Computed values

| compound | space group | case | method | computed energy gap [eV] | experiment |
|---|---|---|---|---|---|
| wurtzite zinc polonide | - | +3% biaxial strain parallel to (0001), zero out-of-plane strain | DFT (PBEsol) | 0.0 | - |
| Cd<sub>5</sub>S<sub>2</sub>SeTe<sub>2</sub> | I4mm | - | mTASK | 0.0 | - |
| Cu<sub>2</sub>As<sub>2</sub>SeS | Pc | using the Au<sub>2</sub>As<sub>2</sub>SeS cell parameters | PBEsol+DMFT | 0.0 | - |
| KInCl<sub>3</sub> | R-3 | - | DD-PBE0 | 4.1 | - |
| lead dioxide | I4/m | - | MVS | 1.2 | PbO2 (β, P42/mnm): optical gap 1.7 eV |
| magnesium telluride | P4<sub>2</sub>/mnm | uniaxial [100] strain of +1% | TASK | 4.7 | unstrained MgTe (phase not stated): band gap 3.6 eV |
| Ta<sub>3</sub>MnFe<sub>2</sub> | P4/mmm | - | DFT (PBEsol) | 0.0 | - |
| In3AsSb2 | P-3m1 | - | BLYP | 0.0 | - |
| Rb<sub>2</sub>Na<sub>3</sub>Br<sub>5</sub> | C2/m | uniaxial [001] strain of +0.5% | hybrid DFT (HSE06) | 5.2 | - |
| ordered Mg0.4Zn0.6Se0.2S0.2Te0.6 | C2221, no. 20 | - | TPSSh | 2.4 | - |
| IrPtGe<sub>2</sub>Si<sub>2</sub> | R-3m | - | r2SCAN+rVV10 | 0.0 | - |
| KAlTe<sub>2</sub> | P4<sub>2</sub>/m | -3% isotropic strain within the (001) plane | WC | 1.9 | - |